Crystal	Space group	Case	Functional	Remark	Isotropic ⁹¹Zr hyperfine coupling a [MHz]
monoclinic zirconium(IV) oxide	P2$_1$/c	substitutional Y impurity at the Zr site, charge 0, spin 1/2, about C1 symmetry, nucleus: Zr with 7 O at 2.06 to 2.19 Å, 2.19 Å from the atom with the most spin	r²SCAN on HSE06 geometries	a lower, rearranged state exists; the isotropic part is numerically unsure by about 3 MHz; the isotropic part lacks core polarization; in a test radical the isotropic part was over 25% off the all-electron value	9.03